DFT results

bare a-HfO2 surface, C atom (in C2H3O2; bonded to 3 H and C) of reacted acetic acid (split into C2H3O2 (on Hf) and H (on O)), coverage 0.84 per nm² / r²SCAN+rVV10 (remark: one small patch, and a learned potential made the glass; other products may be lower) / bond length C-H 1.09 Å / bond length C-C 1.50 Å / height above the adsorbate-free surface's top heavy atom 2.4 Å
hydroxylated wurtzite ZnO(0001), with 5.6 bridging OH per nm², C atom (bonded to 3 H and C; C-C 1.50 Å) of intact adsorbed acetylacetone (enol), coverage 0.92 per nm² / r²SCAN+rVV10 (remark: the slab has an unscreened polarization field; at best metastable, as a reacted form is lower; a bond of the surface opens) / bond length C-H 1.09 Å / height above the adsorbate-free surface's top heavy atom 1.7 Å